DFT results

| formula | space group | method | result |
|---|---|---|---|
| Ca3Mn2N2F4 | Immm | HSE06 | calculated bandgap energy 1.70 eV |
| CoFeN | P4mm | r²SCAN | calculated bandgap energy 0.00 eV |
| RbScCr4Te8 | C2/m | r²SCAN | volume 28.7 Å³/atom |
| Ti2VAu | Fm-3m | r²SCAN | volume 16.2 Å³/atom |